We ran RPBE ΔSCF on r²SCAN+rVV10 geometries on a surface Ru atom (bonded to 2 H and 9 Ru, and to O of the adsorbate; level with the adsorbate-free surface's top heavy atom; one of 3 alike) beside intact adsorbed O2 on (0001) surface of ruthenium with every fcc hollow occupied by one hydrogen atom (θ = 0.99 nm⁻²) (remark: at best metastable, as a reacted form is lower; a bond of the surface opens) and found that its binding energy Eb of the ruthenium 3d5/2 level with respect to the Fermi energy after calibration to one experimental line is 279.97 eV and its XPS chemical shift of Ru 3d5/2 from the substrate component is -0.03 eV.